Computed values

formula  space group  case  method  mean distance from As to its 6 nearest neighbours [Å]
ordered TaAs$_{0.5}$P$_{0.5}$  Pmm2, no. 25  superlattice with a 4 + 4 repeat  r2SCAN  2.600